Computed values

According to RPBE, Zr₃N₂ (Immm, #71) has a H adsorption energy (RPBE) of -0.611 eV.